Ni8Si2P (space group C2/m, no. 12)
functional: r²SCAN
formation energy per atom: -0.43 eV atom⁻¹

ScRu2Al10 (space group Cmcm, no. 63)
functional: r²SCAN
formation energy per atom: -0.52 eV atom⁻¹

MgIr3(SO4)6 (space group R3, no. 146)
functional: r²SCAN
formation energy per atom: -1.30 eV atom⁻¹

CeVCl6 (space group C2/m, no. 12)
functional: r²SCAN+U+rVV10
formation energy per atom: -1.98 eV atom⁻¹

CaNiCuAl (space group R3m, no. 160)
functional: r²SCAN
formation energy per atom: -0.32 eV atom⁻¹

CsRb5O2 (space group Amm2)
functional: r²SCAN+rVV10
formation energy per atom: -0.85 eV atom⁻¹

Sr3ZnAl4 (space group Pmmn, no. 59)
functional: r²SCAN
formation energy per atom: -0.28 eV atom⁻¹

LaSc3Pt2 (space group Pmc2_1, no. 26)
functional: r²SCAN
formation energy per atom: -0.99 eV atom⁻¹

Cs2Cu2Br5 (space group C2/m, no. 12)
functional: r²SCAN+rVV10
formation energy per atom: -1.15 eV atom⁻¹

Sr4Ta3O10 (space group I4/mmm, no. 139)
functional: r²SCAN
formation energy per atom: -3.10 eV atom⁻¹

Ra3Ga2Ge4O14 (space group P321, no. 150)
functional: r²SCAN
formation energy per atom: -2.27 eV atom⁻¹

ordered Rb0.5Li0.5AgCl2 (space group I222, no. 23)
functional: r²SCAN+rVV10
formation energy per atom: -1.42 eV atom⁻¹